rhombohedral CoPdNi3 [R3m] | MACE-MPA-0 (machine-learned potential) | arithmetic mean of the Voigt and Reuss shear moduli 90.66 GPa | VRH Young's modulus 236.2 GPa | elastic stiffness constant C11 341.3 GPa | elastic stiffness constant C12 149.4 GPa | elastic stiffness constant C13 114.3 GPa | elastic stiffness constant C33 355.1 GPa